Simulation summary

crystal	symmetry	functional	atomic volume [Å3/atom]
Ba5YO6	C2/m, #12	r2SCAN+rVV10	19